| compound | space group | system | functional | remark | result |
|---|---|---|---|---|---|
| IrGe(001) surface | Pnma, No. 62 | 6.3 Å thick layer | rev-vdW-DF2 | doubtful: the average over energy may be far from the value at the Fermi level itself, and can even change the other way | DOS near E_F (about ±0.2 eV) 0.477 states/eV per atom |
| MoNbAs2 | P-3m1, No. 164 | - | DFT (PBE) | - | DOS near E_F (about ±0.2 eV) 0.475 states/eV per atom; mean carrier speed at the Fermi energy 3.994 10⁵ m/s |